Calculated properties

When rhombohedral Ca3La7Ce3N13 (No. 146) is calculated with hybrid DFT (HSE06), the calculated minimum vertical gap between the valence and conduction bands is 1.78 eV.